r²SCAN gives hexagonal SnCuLa (P63/mmc) an electronic density of states at the Fermi level N(EF) of 0.17 per eV per atom.
r²SCAN gives Pd8Al2B (C2/m) a ⟨V_Bader⟩(Pd) of 16.9 Å³, a ⟨V_Bader⟩(Al) of 6.3 Å³ and a ⟨V_Bader⟩(B) of 7.2 Å³.
HSE predicts that orthorhombic BaCdSe2O6 (Pnma) has a calculated direct band gap of 4.66 eV and a calculated band gap in the presence of spin-orbit coupling of 4.64 eV.
r²SCAN predicts that Cu14AlSi (Amm2) has an E_form of 0.0 eV/atom.
r²SCAN predicts that orthorhombic FeY2B6 (Pbam) has an electronic density of states at the Fermi level N(EF) of 0.11 per eV per atom.
r2SCAN+rVV10 predicts that orthorhombic PuRb2Cl5 (Pnma) has a shortest Pu–Cl distance of 2.73 angstrom and a shortest Rb–Cl distance of 3.23 angstrom.
r2SCAN+rVV10 gives Cs2CrNp2S6 (C2/m) a mean Bader charge on cesium atoms of 0.81 e, a mean Bader charge on chromium atoms of 1.42 e, a mean Bader charge on neptunium atoms of 1.96 e and a mean Bader charge on sulfur atoms of -1.16 e.
r²SCAN gives orthorhombic AlAg3La2 (Fmmm) an Al 3p orbital occupancy per atom of 2.3 and a centre of gravity of the occupied Al 3p states with respect to the Fermi energy of -1.78 eV.